Calculated properties

crystal & symmetry & theory & elastic constant C44 [GPa] & largest spin moment on one atom [μB] & Drude plasma energy (mean over directions) [eV] & Drude plasma energy (in the basal plane) [eV] & Drude plasma energy (along c) [eV] & resistivity times mean free path, ρλ (mean over directions) [10⁻¹⁶ Ω m²] \\
\hline
Ru2Ni2GeSi & P4mm & GGA-PBEsol & 66.14 & 0.566 & 3.395 & 3.574 & 3.005 & 10.62 \\